Computed values

At the PBEsol level, NbZr5N5 in C2/m shows a mean atomic volume of 13 Å^3/atom.

At the r²SCAN level, PbCoRuO6 in P312 ([0001] axis strained uniaxially by -2.25%) shows a magnetization M of 0.1 μB/atom.